Computed values

When the (021) surface of HgNiMn2O6 in C2/m is calculated with r2SCAN+U, the surface energy is 1.01 J/m^2.

When the (110) surface of NiAlSi in Ima2, #46 (no spin) is calculated with r2SCAN, the surface energy is 1.37 J/m^2.

When the (100) surface of CsKAs in P4/mbm, #127 is calculated with r2SCAN+rVV10 (remark: perhaps lowered by a distortion), the surface energy is 0.29 J/m^2.

We ran r2SCAN on the (102) surface of Pr4W8Si8C3 in P4/mmm, #123 and found that its surface energy is 1.89 J/m^2.

When the (01-13) surface of Ti4Be2C5 in P-3m1, #164 is calculated with r2SCAN, the surface energy is 1.78 J/m^2.

We ran r2SCAN on the (100) surface of SrAu2Sn2 in P4/nmm, #129 and found that its surface energy is 0.68 J/m^2.

When the (010) surface of TlSn2Br5 in P21/c, #14 (another cut) is calculated with r2SCAN+rVV10, the surface energy is 0.28 J/m^2.

We ran r2SCAN on the (111) surface of α-PbO2-type SnO2 in Pbcn and found that its surface energy is 1.52 J/m^2.

We ran r2SCAN+rVV10 on the (010) surface of KSbS2 in C2/c and found that its surface energy is 0.26 J/m^2.

We ran r2SCAN on the (0001) surface of LiAlB4 in P6/mmm, #191 and found that its surface energy is 1.08 J/m^2.

When the (0001) surface of Ga10ON8 in P3m1, #156 is calculated with r2SCAN, the surface energy is 0.31 J/m^2.

When the (0001) surface of BaMgBe4 in P6/mmm, #191 is calculated with PBEsol, the surface energy is 0.90 J/m^2.

We ran r2SCAN on the (02-21) surface of rhombohedral lanthanum gallium oxide and found that its surface energy is 1.33 J/m^2.

When the (100) surface of ordered Mg0.5Zn0.5Sb2 in F222, #22 is calculated with r2SCAN+rVV10, the surface energy is 0.51 J/m^2.

We ran r2SCAN+rVV10 on the (01-1) surface of V7SbO20 in P1, #1 (remark: may be polar) and found that its surface energy is 0.69 J/m^2.

When the (111) surface of Si5C2N4 in Cm, #8 is calculated with r2SCAN (remark: may be polar), the surface energy is 2.99 J/m^2.

We ran r2SCAN+rVV10 on the (132) surface of ZrNiAl2 in Cmcm, #63 (no spin) and found that its surface energy is 2.22 J/m^2.

We ran r2SCAN+rVV10 on the (10-10) surface of 4H-aluminium nitride and found that its surface energy is 2.99 J/m^2.

We ran r2SCAN on the (20-21) surface of Ti2SiC MAX phase and found that its surface energy is 2.12 J/m^2.

We ran r2SCAN on the (20-1) surface of Sn4Sb in C2/m, #12 (remark: perhaps lowered by a distortion) and found that its surface energy is 0.43 J/m^2.

We ran r2SCAN on the (20-25) surface of Y2MnCo3 in R-3m, #166 and found that its surface energy is 1.42 J/m^2.

When the (10-10) surface of Ta2CuZn3 in P63/mmc, #194 (another cut) is calculated with r2SCAN, the surface energy is 2.12 J/m^2.

When the (10-14) surface of Ti2VC3 in P63/mmc, #194 is calculated with PBEsol, the surface energy is 2.63 J/m^2.

We ran PBEsol on the (311) surface of cubic tin monophosphide and found that its surface energy is 0.70 J/m^2.

We ran r2SCAN on the (331) surface of antifluorite dilithium telluride and found that its surface energy is 0.34 J/m^2.

When the (100) surface of Cs7Li4TlTa4O16 in P1, #1 is calculated with r2SCAN, the surface energy is 0.17 J/m^2.

When the (100) surface of Ni3CuGe6 in I4/mmm, #139 (no spin) is calculated with r2SCAN, the surface energy is 0.70 J/m^2.

When the (010) surface of Ni3O4 in Cmmm, #65 is calculated with r2SCAN+U (remark: may be polar), the surface energy is 1.37 J/m^2.

When the (10-10) surface of PdPo in P63/mmc, #194 is calculated with r2SCAN, the surface energy is 0.53 J/m^2.

We ran r2SCAN on the (10-1) surface of KSbP2S6 in P21 and found that its surface energy is 0.10 J/m^2.

We ran r2SCAN on the (001) surface of FeSi3 in P21/m, #11 (no spin) and found that its surface energy is 1.40 J/m^2.

We ran r2SCAN+rVV10 on the (110) surface of CsGaTe2 in C2/c, #15 and found that its surface energy is 0.18 J/m^2.